When Al2AsSb (P-4m2) (+3% biaxial strain in the (001) plane, other dimensions held) is calculated with GGA-PBEsol, the mean distance to the closest neighbouring atom is 2.586 Å, the shortest Sb–neighbor distance in the first coordination shell is 2.676 Å and the distance from antimony to the furthest atom in its first coordination sphere is 2.676 Å.
When Mo3GeSi5 (Cm) is calculated with PET-OMat-S (machine-learned potential), the bulk modulus K is 194 GPa.
When AlGaInAs3 (Imm2) (uniaxially strained by -0.5% along [010]) is calculated with GGA-PBE, the V/N is 25 Å³ per atom.
We ran MACE-MPA-0 (machine-learned potential) on MoCrC2 (P-3m1) and found that its elastic stiffness c44 is 205.1 GPa, its Poisson's ratio (Voigt–Reuss–Hill average) is 0.291, its longitudinal sound velocity vl (polycrystalline) is 9.370 km s⁻¹, its S-wave velocity of the polycrystalline material is 5.090 km s⁻¹ and its θD from elastic constants is 798.7 K.
When GaInLu2O6 (P-6m2) is calculated with MACE-MPA-0+D3(BJ) (machine-learned potential), the lowest optical-branch frequency at the BZ center (negative for an imaginary mode) is -54.14 cm-1.
We ran GGA-PBE on Al2ZnO4 spinel (Fd-3m) and found that its bulk modulus K is 189 GPa. When it is measured, the bulk modulus is 201.7 GPa (gahnite, powder, isothermal, third-order Birch-Murnaghan, unusually high K' = 7.62).
When Sn4Cu3Pt (P2/m) is calculated with GGA-PBE, the bulk modulus K is 87 GPa.
When spinel CdY2S4 ((001)-plane biaxial strain: +3%, cell clamped out of plane) is calculated with GGA-PBEsol (remark: without LO-TO splitting), the top zone-centre optical mode is 302 cm-1.
When ReMoSe4 (P-6m2) is calculated with rev-vdW-DF2, the magnetic moment is 0.1 μB per atom.
When NbBiN2Cl2 (Cmmm) is calculated with GGA-PBE (remark: doubtful: the k-mesh, or the interpolation on it, may be too coarse), the density of states N(E) averaged over approximately EF ± 0.2 eV is 0.203 states/eV per atom.
We ran PET-MAD-S 1.6 (machine-learned potential) on Ti3Zr2N5 (I4/mmm) and found that its V/N is 11 Å³ per atom.
We ran GGA-PBE on Sc2Ta2Al3 (P6/mmm) (-1% biaxial strain in the (0001) plane) and found that its density of states N(E) averaged over approximately EF ± 0.2 eV is 0.573 states/eV per atom.
We ran revTPSS on ε-Fe2N-type W2C and found that its ΔEf is -0.1 eV/atom. Experiment gives W2C (P-3m1) a formation enthalpy of -26.4 kJ/mol (298 K).
When a sheet of CaI2 is calculated with PET-OMAD-S (machine-learned potential), the average in-plane Young's modulus Y2D is 15.14 N/m.
When MgSiN2 (R-3m) is calculated with SevenNet-0 (machine-learned potential), the V/N is 9 Å³ per atom.
When Zn2HgBeTe4 (Pmm2) (Pmm2 site ordering, fraction of unlike pairs = 29%) is calculated with GGA-PBE, the computed band gap Eg is 1.0 eV.